Simulation summary

With r2SCAN with independent particles and HSE06's gap, at long wavelengths, we obtain for CdCs2F6Hg (space group Fm-3m) (gap: HSE06, wavelength: 589, thickness: 500) a zero-frequency IPA refractive index n(0) of 1.62 and a long-wavelength birefringence in the independent-particle approximation of 0.000.
Calculations on F2InLi (space group I4/mcm) (gap: HSE06, wavelength: 589, thickness: 500) with r2SCAN+rVV10 with independent particles and HSE06's gap, at long wavelengths yield a zero-frequency IPA refractive index n(0) of 2.42 and a long-wavelength birefringence in the independent-particle approximation of 1.438.
Calculations on S6Se7Si3Te3W5 (space group Pm) (gap: HSE06, wavelength: 589, thickness: 500) with r2SCAN+rVV10 with independent particles and HSE06's gap, at long wavelengths yield a zero-frequency IPA refractive index n(0) of 2.88 and a long-wavelength birefringence in the independent-particle approximation of 0.567.
With r2SCAN with independent particles and HSE06's gap, at long wavelengths, we obtain for GeTe (space group P6_3mc) (gap: HSE06, wavelength: 589, thickness: 500) a zero-frequency IPA refractive index n(0) of 2.88 and a long-wavelength birefringence in the independent-particle approximation of 0.500. Measurements on GeTe (R3m) find a refractive index of 6 (polycrystal, 298 K, zero-frequency limit, electronic part only).
Calculations on CuMo2NbSe6 (space group Cmc2_1) (gap: HSE06, wavelength: 248, thickness: 500) with r2SCAN with independent particles and HSE06's gap, at long wavelengths yield a zero-frequency IPA refractive index n(0) of 3.61 and a long-wavelength birefringence in the independent-particle approximation of 0.631.
Calculations on cubic BaTiO3 (space group Pm-3m) (gap: HSE06, wavelength: 589, thickness: 500) with r2SCAN with independent particles and HSE06's gap, at long wavelengths yield a zero-frequency IPA refractive index n(0) of 2.31 and a long-wavelength birefringence in the independent-particle approximation of 0.000. Measurements on it find a refractive index of 2.42 (cubic, mean index). Measurements on BaTiO3 (P4mm) find a size of the birefringence of 0.07 (single crystal).
Calculations on La2O9Ti3 (space group P2_1/m) (gap: own, wavelength: 589, thickness: 500) with r2SCAN with independent particles and r2SCANh's gap, at long wavelengths yield a zero-frequency IPA refractive index n(0) of 2.29 and a long-wavelength birefringence in the independent-particle approximation of 0.077.
Calculations on CrLiO4Pd (space group P4_122) (gap: HSE06, wavelength: 589, thickness: 200) with r2SCAN+U with independent particles and HSE06's gap, at long wavelengths yield a zero-frequency IPA refractive index n(0) of 2.40 and a long-wavelength birefringence in the independent-particle approximation of 0.031.
With r2SCAN+rVV10 with independent particles and HSE06's gap, at long wavelengths, we obtain for perovskite HfS3Sr (gap: HSE06, wavelength: 248, thickness: 500) a zero-frequency IPA refractive index n(0) of 2.67 and a long-wavelength birefringence in the independent-particle approximation of 0.043.
Calculations on O13Ti5W (space group C2) (gap: HSE06, wavelength: 589, thickness: 500) with r2SCAN with independent particles and HSE06's gap, at long wavelengths yield a zero-frequency IPA refractive index n(0) of 2.43 and a long-wavelength birefringence in the independent-particle approximation of 0.106.
With r2SCAN+U with independent particles and r2SCAN+U's gap, at long wavelengths, we obtain for Fe3O4 (space group P41) (gap: own, wavelength: 700, thickness: 300) a zero-frequency IPA refractive index n(0) of 2.49 and a long-wavelength birefringence in the independent-particle approximation of 0.037. In experiments on Fe3O4 (magnetite, Fd-3m), the refractive index is 2.42 (visible).
Calculations on GaAlN2 (space group Pmc21) (gap: HSE06, wavelength: 589, thickness: 500) with r2SCAN with independent particles and HSE06's gap, at long wavelengths yield a zero-frequency IPA refractive index n(0) of 2.10 and a long-wavelength birefringence in the independent-particle approximation of 0.031.
With r2SCAN with independent particles and HSE06's gap, at long wavelengths, we obtain for BLiO2 (space group Pbcm) (gap: HSE06, wavelength: 589, thickness: 500) a zero-frequency IPA refractive index n(0) of 1.58 and a long-wavelength birefringence in the independent-particle approximation of 0.096.
With r2SCAN with independent particles and r2SCAN's gap, at long wavelengths, we obtain for LiPr2FeO6 (space group P21/c) (gap: own, wavelength: 633, thickness: 200) a zero-frequency IPA refractive index n(0) of 2.71 and a long-wavelength birefringence in the independent-particle approximation of 0.019.
Calculations on CsNbO13Ti3Zr2 (space group P-1) (gap: HSE06, wavelength: 589, thickness: 500) with r2SCAN with independent particles and HSE06's gap, at long wavelengths yield a zero-frequency IPA refractive index n(0) of 1.86 and a long-wavelength birefringence in the independent-particle approximation of 0.174.
Calculations on Fe6O7 (space group P2_1/c) (gap: own, wavelength: 589, thickness: 30) with r2SCAN+U with independent particles and r2SCAN+U's gap, at long wavelengths yield a zero-frequency IPA refractive index n(0) of 2.48 and a long-wavelength birefringence in the independent-particle approximation of 0.277.